Calculated properties

* TaBi₂NaO₆ (R3), Zr replacing Ta, on 1 of 4 sublattice sites: r2SCAN+D3(BJ) net spin magnetisation per cell 1 μ_B, maximum spin magnetic moment on a single atom 0.169 μ_B
* Cu2Al2SSe3 (C2), Co substituting for Cu, 12.5% Co: LDA net spin magnetisation per cell 2 μ_B, maximum spin magnetic moment on a single atom 1.748 μ_B
* Ge₈S₃SeTe₄ (P1), B replacing Ge (site 2 of 8), on 1 of 16 sublattice sites: r2SCAN net spin magnetisation per cell 1 μ_B, maximum spin magnetic moment on a single atom 0.308 μ_B
* ordered Hf₀.₅Ti₀.₅I₃ (P3̄1m), neutral I vacancy, supercell of 24 atoms: HISS (remark: doubtful: the cells may differ in a second way, such as a distortion that only some of them made, so their differences needn't come from the stated change) net spin magnetisation per cell 5 μ_B, maximum spin magnetic moment on a single atom 1.635 μ_B
* SnBa₂Te₃ (P1̄), P replacing Te (5-fold site), on 1 of 18 sublattice sites: r2SCAN net spin magnetisation per cell 1 μ_B, maximum spin magnetic moment on a single atom 0.156 μ_B
* VBiZn₂O₆ (P1̄), Cd replacing Bi, on 1 of 4 sublattice sites: AK13 net spin magnetisation per cell 1 μ_B, maximum spin magnetic moment on a single atom 0.750 μ_B
* Ga₂Ir₂Fe₂TiHf (P4̄m2), Sn replacing Ga (site 1 of 2), on 1 of 8 sublattice sites: r2SCAN+rVV10 (remark: doubtful) net spin magnetisation per cell 0.960 μ_B, maximum spin magnetic moment on a single atom 1.233 μ_B
* InSbSe, Pb replacing Sb (site 2 of 2) in a sheet, on 1 of 12 sublattice sites: r2SCAN net spin magnetisation per cell 1 μ_B, maximum spin magnetic moment on a single atom 0.117 μ_B
* CdCu₂GeTe₄ (I4̄2m), Re replacing Cd, on 1 of 4 sublattice sites: AM05 (remark: doubtful) net spin magnetisation per cell 0.448 μ_B, maximum spin magnetic moment on a single atom 0.228 μ_B
* RhSc₄Mg₃ (P4/mmm), neutral Sc vacancy (13-fold site), supercell of 32 atoms: MS0 (remark: doubtful: a missing or small moment may come from starting with too little spin, or none) net spin magnetisation per cell 0.003 μ_B, maximum spin magnetic moment on a single atom 0.013 μ_B
* VCaRbCl₆ (P312), neutral native vanadium interstitial, supercell of 27 atoms: Hartree-Fock net spin magnetisation per cell 11 μ_B, maximum spin magnetic moment on a single atom 2.778 μ_B
* Na₃Sr₂CaSb₂Bi (Amm2), neutral Na vacancy (site 2 of 2), supercell of 36 atoms: PBEsol (remark: doubtful) net spin magnetisation per cell 0.104 μ_B, maximum spin magnetic moment on a single atom 0.030 μ_B